Computed values

[r2SCAN+rVV10] (001) SnF₄ surface, ligand transfer F* + SiCl2(CH3)2 → Cl* + SiFCl(CH3)2, which hands Cl to a top Sn atom (originally bonded to 6 F), A = 1.65 nm² per surface cell: Cl-Sn separation at the saddle point (bond formed in the reaction) = 2.42 Å, Si-F separation at the saddle point (bond formed in the reaction) = 2.02 Å, Si-Cl separation at the saddle point (bond broken in the reaction) = 2.43 Å, F-Sn separation at the saddle point (bond broken in the reaction) = 2.06 Å, lower bound on the barrier's imaginary frequency along the reaction coordinate at the transition state = 128 cm⁻¹